Computed values

When N trapped at a vacancy of V in VSi2 [P6222] is calculated with RPBE on rescaled r2SCAN geometries (remark: not checked against measurements), the log10 of the vacancy-to-host-atom ratio at which half of the nitrogen is trapped at 100 °C is -11.1, the log10 of the vacancy-to-host-atom ratio at which half of the nitrogen is trapped at 400 °C is -6.6 and the log10 of the vacancy-to-host-atom ratio at which half of the nitrogen is trapped at 800 °C is -4.6.

When $\mathrm{Rh_{Si}}$ in cobalt silicide CoSi$_{2}$ [Fm$\bar{3}$m] is calculated with RPBE on r2SCAN geometries (remark: not checked against measurements), the Rh impurity formation energy, referenced to bulk Rh and bulk Si is 0.65 eV.

We ran r2SCAN on polar orthorhombic (Pca21) Hf$_{0.75}$Zr$_{0.25}$O$_{2}$ with Sc on 12.5% of the cation sites and compensating vacancies on 3.12% of the O sites (mechanically free, single Hf$_{21}$Zr$_{7}$Sc$_{4}$O$_{62}$ SQS, monodomain, long axis as 1, polarization as 3, sign of P taken from the fluorite reference) (remark: not checked against measurements) and found that its C$_{11}$ is 336 GPa, its C$_{22}$ is 396 GPa, its C$_{33}$ is 408 GPa, its C$_{23}$ is 131 GPa, its C$_{13}$ is 104 GPa and its C$_{12}$ is 134 GPa.

We ran r2SCAN on planar-constrained hexagonal h-ZnS with 41.7% of the cations replaced by Mg (stress-free, Zn$_{28}$Mg$_{20}$S$_{48}$ SQS supercell, one configuration) (remark: not checked against measurements) and found that its ΔE relative to wurtzite is 236.6 meV per formula unit.